Calculated properties

When CdMn<sub>2</sub>Cl<sub>6</sub> in P-31m, trigonal is calculated with r2SCAN+rVV10, the calculated band gap E<sub>g</sub> is 3.17 eV.